Calculated properties

rev-vdW-DF2 predicts that CdH2O2 (space group P-3m1) has a CBM effective mass of 0.31 m₀.
DFT-r2SCAN predicts that ScGe2SbS5 (space group P3m1) (remark: doubtful) has a CBM effective mass of 0.84 m₀.
PBE+D3(BJ) predicts that Sb2Te3 (space group Pnma) has a CBM effective mass of 0.20 m₀.
PBE+D3(BJ) gives a freestanding sheet of SiS₂ (space group P4₂/nmc) (3L) a CBM effective mass of 0.27 m₀.
DFT-PBEsol predicts that rock-salt LiBr (space group Fm-3m) has a CBM effective mass of 0.34 m₀.
DFT-PBEsol predicts that ZrGeSi₄N₈ (space group Pm) has a CBM effective mass of 0.73 m₀.
rev-vdW-DF2 gives In₂GaAl₃P₆ (space group Cm) (remark: doubtful) a CBM effective mass of 0.33 m₀.
rev-vdW-DF2 predicts that ordered W₀.₅Mo₀.₅O₃ (space group Pm) (remark: doubtful) has a CBM effective mass of 0.73 m₀.
DFT (LDA) predicts that a freestanding sheet of MoSeTe (space group R3m) (number of layers: 1) has a CBM effective mass of 0.59 m₀.
DFT-r2SCAN predicts that SnGeSSe (space group R3m) (remark: doubtful) has a CBM effective mass of 0.27 m₀.
PBEsol+D3(BJ) gives a freestanding sheet of InTe (space group R3m) (3L) (remark: doubtful) a CBM effective mass of 0.11 m₀.
DFT-PBEsol gives CsTl₃Sn₂Cl₁₂ (space group P-4m2) a CBM effective mass of 0.45 m₀.
DFT-PBE gives RbAlHf2O6 (space group P4/mmm) a CBM effective mass of 0.48 m₀.
DFT (LDA) gives Pb₆Te₂SeS₃ (space group C2/m) (remark: doubtful) a CBM effective mass of 0.12 m₀.
DFT-PBE gives Mg₃Zn₂CdS₃Se₃ (space group P31m) a CBM effective mass of 0.16 m₀.
PBE+D3(BJ) predicts that a freestanding sheet of BiSbS₂I₂ (space group Pmn2₁) (number of layers: 1) has a CBM effective mass of 0.27 m₀.
AM05 gives demicheleite-(I) (BiSI) (space group Pnma) a CBM effective mass of 0.37 m₀.
DFT-PBEsol gives SrHfTaNbO₈ (space group Cm) a CBM effective mass of 1.34 m₀.
PBE+D3(BJ) predicts that HfZrBr8 (space group P2) (remark: doubtful) has a CBM effective mass of 5.28 m₀.
PBE+D3(BJ) gives a sheet of Ga2TeSe (space group P-3m1) (3 layers) a CBM effective mass of 0.13 m₀.
optB88-vdW predicts that HfTiN₂BrCl (space group Pm) (remark: doubtful) has a CBM effective mass of 0.54 m₀.
PBE+D3(BJ) predicts that BiSbSe₂Te (space group C2/m) (remark: doubtful: the gap is so narrow that the bands may be inverted) has a CBM effective mass of 0.11 m₀.
DFT-PBE predicts that SnSi2Ge3 (space group I-4m2) has a CBM effective mass of 0.14 m₀.
PBE+D3(BJ) gives Cd₂Mg₅Hg₃S₈TeSe (space group Pm) a CBM effective mass of 0.15 m₀.